Simulation summary

- trigonal Hf1 S1 Se3 Ti1 (space group P3m1), at 0.5 gigapascals: r²SCAN+rVV10 lowest q = 0 optical phonon frequency ν$_{opt}$ (minus sign if imaginary) 27.27 cm⁻¹
- rhombohedral C1 N1 Ti1 W1 (space group R3m), at 7.5 gigapascals: HSE lowest q = 0 optical phonon frequency ν$_{opt}$ (minus sign if imaginary) 191.8 cm⁻¹